We ran vdW-DF-cx on Sn6C5 (C2/m) (remark: doubtful: it includes the strain energy of another functional's geometry) and found that its energy of formation is 1.08 eV per atom.
When potassium scandium titanium oxide (KScTi₂O₆) (I4̄2m) is calculated with r2SCAN (remark: doubtful: it includes the strain energy of another functional's geometry), the energy of formation is -3.18 eV per atom.
When gold hafnium sulfide (Au₄HfS₄) (I4̄2m) is calculated with PET-OMAD-S (machine-learned potential), the energy of formation is -0.28 eV per atom.
We ran PBE+U on double perovskite Y₂CoMnO₆ and found that its energy of formation is -2.88 eV per atom.
We ran optB88-vdW on CsKAgSbCl₆ (F4̄3m) (remark: doubtful: it includes the strain energy of another functional's geometry) and found that its energy of formation is -1.59 eV per atom.
When strontium scandium zirconium oxide (SrSc₂ZrO₆) (R32) is calculated with PW91 (remark: doubtful: it includes the strain energy of another functional's geometry), the energy of formation is -3.29 eV per atom.
We ran AM05 on hafnium titanium vanadium oxide (HfTiV₂O₈) (Cmm2) and found that its energy of formation is -2.94 eV per atom.
When InGa3N3Sb (Pmm2) is calculated with PET-OMat-S (machine-learned potential), the energy of formation is -0.11 eV per atom.